Formula  Symmetry  Functional  Volume [A^3/atom]
indium aluminum arsenide In$_{6}$AlAs$_{7}$  I-4m2, tetragonal  PET-MAD-S 1.6 (machine-learned potential)  27.5